Task: estimate the r²SCAN with spin–orbit coupling result for Sr$_8$Cu$_3$In$_4$N$_5$ (Immm) (remark: The undoped crystal's own electrons and holes change the coefficient by 10 μV/K or more up to 10²⁰ per cm³ at 300 K, up to 10²¹ at 600 K and up to 10²¹ at 900 K, and the second set's often at heavier doping and lower temperature too. Those values, of which some even have their sign reversed, hang on the overlap, and on giving electrons and holes the same relaxation time. r2SCAN can close a real gap).
Answer: intrinsic S at room temperature -10 uV/K, intrinsic S at 600 K -4 uV/K and intrinsic S at 900 K 8 uV/K

Q: What does r²SCAN+rVV10 give for Ba$_3$Ir (Cmmm)?
A: The N_5d(E$_F$) of Ba in states/(eV·Ba atom) is 0.58 and the N_5d(E$_F$) of Ir in states/(eV·Ir atom) is 0.14.

Task: estimate the DFT (r2SCAN) result for CuAuSe$_4$ (P2/c).
Answer: size of the Au NMR quadrupolar coupling C$_Q$ 294 MHz and highest Au NQR frequency 151 MHz

Q: What does DFT (r2SCAN) give for GdNb2O6 (P-1)?
A: The magnetisation μ$_{0M}$ is 0.75 T.

Q: What does HSE06 with spin–orbit coupling give for Bi$_4$GeTe$_6$S (P-3m1)?
A: The Seebeck coefficient along a at zero doping and T = 300 K is -44 uV/K, the Seebeck coefficient along a at zero doping and T = 900 K is -52 uV/K, the thermopower S (undoped, c direction, 300 K) is -64 uV/K, the thermopower S (undoped, c direction, 600 K) is 222 uV/K and the thermopower S (undoped, c direction, 900 K) is 216 uV/K.

Task: estimate the DFT (r2SCAN) result for SmGa (Cmcm).
Answer: formation enthalpy -0.7 eV per atom

Q: What does DFT (r2SCAN) give for CaAu$_5$In$_2$ (Immm)?
A: The principal component of the electric field gradient at the indium site is -11.1 ×10²¹ V/m².

Q: What does DFT (r2SCAN) give for YZrCo$_2$Zn (Imm2)?
A: The mean spins by Hirshfeld partitioning (Co) is 0.89 μB.

Q: What does r²SCAN+rVV10 with HSE06 band edges give for the point defect $\mathrm{Cd_{i}}$ in ordered Cd$_{0.5}$Zn$_{0.5}$Se (R3m) (in the growth that favours it most) (remark: further charges may be stable)?
A: The E$_{form}$ (E$_F$ at midgap) is 0.73 eV.

Task: estimate the hybrid DFT (HSE06) result for NiCr$_{11}$S$_{16}$ (C2/m).
Answer: calculated energy gap 0.2 eV

Q: What does r²SCAN with HSE06 band edges give for the point defect $\mathrm{Al_{Hf}}$ in BaHf(BO$_3$)$_2$ (R-3c) (in the growth that favours it most) (remark: further charges may be stable)?
A: The energy of formation for net charge 0 with the electron chemical potential at the VBM is 1.47 eV and the energy of formation for net charge -1 with the electron chemical potential at the VBM is 2.99 eV.

Task: estimate the r²SCAN+rVV10 result for Bi$_4$Ge$_3$O$_{12}$(100) (I-43d)/SnO(001) (P4/nmm).
Answer: work of separation W$_{sep}$ 0.42 J m⁻²

Q: What does DFT (r2SCAN) give for Pd12PtCu6 (R-3)?
A: The principal component of the electric field gradient at the platinum site is -3.82 ×10²¹ V/m² and the Pt quadrupolar asymmetry parameter η$_Q$ is 0.00.

Q: What does DFT (r2SCAN) give for the 193Ir Mössbauer spectrum of BiIrSe (P2$_1$3)?
A: The quadrupole splitting (QS) at the Ir site is -0.72 mm/s, the principal component of the electric field gradient at the iridium site is -4.64 ×10²¹ V/m² and the Ir quadrupolar asymmetry parameter η$_Q$ is 0.00.

Task: estimate the HSE06 with spin–orbit coupling result for SrCuScS3 (Cmcm).
Answer: 900 K conductivity-to-relaxation-time ratio (undoped) 4.4e-05 ×10¹⁸ per Ω m s

Task: estimate the r²SCAN+rVV10 result for GeO$_2$(10-11) (P3$_1$21)/AlSb(110) (F-43m).
Answer: work of separation W$_{sep}$ 1.09 J m⁻² and potential step due to the interface dipole 0.82 eV